First-principles data

Crystal & Symmetry & Case & Method & Remark & Result \\
\hline
tetragonal V$_2$WAl & No. 131 & - & LAK & - & energy of formation -0.16 eV per atom \\
monoclinic Au$_8$AgPb$_2$ & No. 12 & - & PBEsol & - & volume 19.5 Å³ per atom \\
rhombohedral Mn$_2$O$_3$ & No. 148 & (0001) plane strained biaxially by -3%, remaining dimensions unchanged & PBEsol & doubtful: two programs disagree under PBEsol & energy relative to the unstrained cell 6.087 meV/atom \\
monoclinic In$_3$SnBi & No. 11 & - & MACE-MPA-0 (machine-learned potential) & doubtful: it relaxed to a cell whose proportions differ from the given one's by over 8% & energy of formation 0.01 eV per atom \\